First-principles data

According to DFT-HSE06, the point defect Hg_{Si} in 4H-SiC (at a hexagonal (h) Si lattice site, total spin moment 2 μB in the 0 charge state and 1 μB in the -1 charge state) (remark: such values missed their lab check) has a full width at half maximum of the emission band at 0 K for hole capture at charge -1 of 0.30 eV.
At the HISS level, P on O's site in monoclinic HfO2 in P21/c (on the O site with 3 Hf neighbours at a mean 2.08 Å, net spin 0 μB at charge +5 and 1 μB at charge +4, in a metastable form at charge +4) (remark: it has rearranged away from the named sites; one charge is never the lowest (negative U); an unsure charge correction; such values missed their lab check) shows a FWHM at 0 K of the luminescence from electron capture by a centre of charge +5 of 0.46 eV.
At the DFT-r2SCAN level, V_{Si}–Bi_{Si} in diamond cubic Si (μ_tot(q = +1) = 2 μB, μ_tot(q = 0) = 1 μB) (remark: the spin is unsure; may be a broken-symmetry spin state; such values missed their lab check) shows a FWHM at 0 K of the luminescence from electron capture by a centre of charge +1 of 0.04 eV.
According to DD-r²SCAN, the point defect Rh_{i} in β-Si3N4 (μ_tot(q = -2) = 1 μB, μ_tot(q = -3) = 0 μB) (remark: one charge is never the lowest (negative U); the same atoms are lower as another defect; such values missed their lab check) has a full width at half maximum of the emission band at 0 K for hole capture at charge -3 of 0.54 eV.